First-principles data

DFT (r2SCAN) run on BaTe2O6 (space group Cmcm) finished: magnetic moment per atom = 0.00 Bohr magnetons per atom
r2SCAN+rVV10 run on Pm-3m SrTl(100) on P42/nmc ZrO2(100), fit 2 (remark: this method failed a lab check: work of separation) finished: W_sep = 1.02 J/m²
HSE06 with r2SCAN's spin-orbit shift run on WSeTe on Mo0.25W0.75S2 finished: computed band gap of Mo₀.₂₅W₀.₇₅S₂ = 2.05 eV, computed band gap of WSeTe = 1.49 eV
r2SCAN+rVV10 run on Bi₃Se₄ (0001)/AgGaTe₂ (101) junction finished: shortest film–substrate distance = 2.82 angstrom, interface dipole potential = -0.0941 eV
r2SCAN+rVV10 run on C2/c Ta2O5(110) on I-42d CuInSe2(101), fit 2 finished: W_sep = 0.728 J/m², shortest film–substrate distance = 2.07 angstrom, interface dipole potential = -0.879 eV
r2SCAN+rVV10 run on Im-3m Fe(110) on I-42d CuAlTe2(110), fit 2 (remark: this method failed a lab check: work of separation) finished: W_sep = 1.96 J/m²
r2SCAN+rVV10 with HSE06 band edges run on Zr (101̄0)/Ba₄As₂O (001) (remark: this method failed a lab check: a barrier's change between two metals on one substrate) finished: barrier height Φ_Bn = 0.00526 eV, barrier height Φ_Bp = 1.13 eV
r2SCAN+rVV10 run on Li (110)/TbHg (110) junction finished: W_sep = 1.40 J/m², shortest film–substrate distance = 2.73 angstrom, ΔΦ (Li relative to TbHg) = -0.456 eV
r2SCAN+rVV10 run on Pbcn W2C(010) on R-3 MgPdF6(01-12) finished: shortest film–substrate distance = 2.02 angstrom, interface dipole potential = -3.23 eV
r2SCAN+rVV10 with HSE06 band edges run on Sb₂S₃ (101)/KYS₂ (101̄1) interface finished: valence band lineup (Sb₂S₃ measured from KYS₂) = 0.612 eV, conduction band lineup (Sb₂S₃ measured from KYS₂) = -0.855 eV
r2SCAN+rVV10 with HSE06 band edges run on ScS (100)/CrSBr (001) (remark: this method failed a lab check: a barrier's change between two metals on one substrate) finished: barrier height Φ_Bn = 0.277 eV, barrier height Φ_Bp = 1.46 eV
r2SCAN+rVV10 run on trigonal GeO₂ (101̄0)/Er₂O₂Se (011̄1) junction finished: W_sep = 1.43 J/m², shortest film–substrate distance = 1.75 angstrom, interface dipole potential = 1.21 eV
r2SCAN+rVV10 run on Mg₂SiO₄ (100)/hexagonal MoTe₂ (0001) junction finished: W_sep = 0.434 J/m², shortest film–substrate distance = 2.91 angstrom, interface dipole potential = 0.210 eV
r2SCAN+rVV10 run on InGaP₂ (001) [zincblende (100)]/Pb₂ZrTiO₆ (110) [perovskite (100)] junction finished: W_sep = 1.28 J/m², shortest film–substrate distance = 1.88 angstrom, interface dipole potential = 0.958 eV
r2SCAN+rVV10 with HSE06 band edges run on Al (110)/BaMgF₄ (010), coincidence cell 2 (remark: this method failed a lab check: a barrier's change between two metals on one substrate) finished: barrier height Φ_Bn = 2.14 eV, barrier height Φ_Bp = 7.32 eV
r2SCAN+rVV10 run on NiMnSb (100)/TiN (100) junction finished: W_sep = 2.88 J/m², shortest film–substrate distance = 1.84 angstrom, ΔΦ (NiMnSb relative to TiN) = 1.17 eV
r2SCAN+rVV10 run on PrHg (110)/PbTe (110) junction (remark: this method failed a lab check: work of separation) finished: W_sep = 1.29 J/m²
r2SCAN+rVV10 with HSE06 band edges run on ThTe (111)/Li₂O (111) (remark: this method failed a lab check: a barrier's change between two metals on one substrate) finished: barrier height Φ_Bn = 1.86 eV, barrier height Φ_Bp = 4.80 eV
r2SCAN+rVV10 run on Pm-3m TaIr3(111) on P-3m1 HfTe2(0001) finished: W_sep = 1.09 J/m², shortest film–substrate distance = 2.67 angstrom, ΔΦ (TaIr₃ relative to HfTe₂) = 0.677 eV
HSE06+SOC run on CdZnO (12.5% Cd)/ZnO interface, strained to Cd₀.₁₈₇₅Zn₀.₈₁₂₅O (0001) (remark: this method failed a lab check: barrier for holes) finished: valence band lineup (Cd₀.₁₂₅Zn₀.₈₇₅O measured from ZnO) = 0.0726 eV
DFT (r2SCAN) run on TiP (space group No. 194) finished: G = 98 GPa, modulus of elasticity in tension = 241 GPa
r2SCAN+rVV10 run on Cr (100)/Al (100) junction finished: W_sep = 3.35 J/m², shortest film–substrate distance = 2.51 angstrom, ΔΦ (Cr relative to Al) = -0.531 eV
r2SCAN+rVV10 with HSE06 band edges run on P3121 GeO2(01-11) on I-43d Bi4Ge3O12(100), fit 2 finished: valence band lineup (GeO₂ measured from Bi₄Ge₃O₁₂) = -2.34 eV, conduction band lineup (GeO₂ measured from Bi₄Ge₃O₁₂) = -1.49 eV
r2SCAN+rVV10 run on Fm-3m Al(100) on Pmc21 InGaN2(100) [wurtzite (11-20)] finished: shortest film–substrate distance = 1.89 angstrom, interface dipole potential = 0.716 eV